Computed values

[GGA-PBEsol] InGa3AsBi3 (Amm2), (001) in-plane biaxial strain of +1%, no out-of-plane cell relaxation: E_strain = 1.861 meV per atom, ⟨σ∥⟩ (tension positive) = 0.914 GPa
[r²SCAN] hexagonal zinc telluride (P6_3mc), -0.75% uniaxial strain parallel to [11-20]: E_strain = 0.358 meV per atom, applied uniaxial stress (σ > 0 for tension) = -0.512 GPa